Calculations on Cu-site Bi (Bi_Cu) in chalcopyrite-type CuPN2 (1 in 8) with WC (remark: doubtful: it includes the strain energy of another functional's geometry) yield a substitution energy of 6.32 eV.